Simulation summary

crystal, case, method, remark, quadrupole coupling C_Q of ¹⁷O [MHz]
low-density amorphous InGaZnO4 (5.53 g/cm³), "O atom (bonded to 1 In, 1 Ga and 1 Zn; 2.38 Å from the defect) at an O vacancy holding one H (charge +1; as H on metal; the missing O was bonded to 3 In and 1 Ga; nearest metals Ga at 1.9 Å, In at 2.3 Å, In at 2.4 Å, In at 2.5 Å and In at 3.0 Å)", LAK on r2SCAN geometries, such values missed their lab check; a learned potential made the glass, 4.23